Q: What does r²SCAN give for PdAgSn₄(101) surface (P4/mmm, no. 123) (film 7.6 angstroms in thickness)?
A: The work function is 4.29 eV.

Task: estimate the TASK result for a sheet of Ta2BSe2.
Answer: work function 5.10 eV

Task: estimate the r²SCAN result for the (110) surface of CoPtNi3 (I4mm) (5.5 Å film).
Answer: work function 5.02 eV

Task: estimate the rev-vdW-DF2 result for a neutral magnesium vacancy (V_Mg) (next to 8 Ca and 6 Mg) in Ca₃Mg₂Al (P2/m, no. 10) (48-atom host supercell).
Answer: density of states within about 0.4 eV of the Fermi level 0.665 states/eV per atom

Task: estimate the MVS result for a neutral Y interstitial in CaLa9Y2 (P4/mmm) (24-atom cell).
Answer: density of states within about 0.4 eV of the Fermi level 1.201 states/eV per atom

Q: What does HSE06 give for YHOSe(010) surface (P2₁/m, no. 11) (film 5.9 angstroms in thickness)?
A: The calculated band gap is 3.26 eV.

Q: What does r²SCAN give for Sc₄IrCu₂Al(101̄0) surface (R3̄m, no. 166) (film 4.0 angstroms in thickness)?
A: The calculated band gap is 0.00 eV.

Q: What does LDA give for TaBSe (R3̄m, no. 166)?
A: The density of states within about 0.2 eV of the Fermi level is 0.204 states/eV per atom.

Task: estimate the PET-OMat-S (machine-learned potential) result for CoNiCu₂(112̄0) surface (R3m, no. 160) (film 5.0 angstroms in thickness).
Answer: surface energy 2.05 J/m2

Task: estimate the HSE06 result for a neutral sulfur vacancy (V_S) (site 2 of 2) in Pb₇S₄Se₃ (C2/m, no. 12) (42-atom host supercell).
Answer: mean outward shift of the defect site's first shell of neighbours -0.061 Å and largest shift of a host atom 0.083 Å

Task: estimate the r²SCAN result for Ni₆SiS₂(100) surface (I4mm, no. 107) (film 3.5 angstroms in thickness).
Answer: work function 4.74 eV

Task: estimate the LDA result for a film, in (001) orientation, of Ni₅GeAs₂ (about 11 Å thick, orientation given in the ordered crystal's axes, with antimony in place of the outermost arsenic).
Answer: density of states within about 0.2 eV of the Fermi level 0.626 states/eV per atom